Computed values

1. Cr2W6V3 in No. 12: r2SCAN net moment 0.00 μB per atom
2. CrCoCsCl6 in No. 5: r2SCAN+U+rVV10 net moment 0.00 μB per atom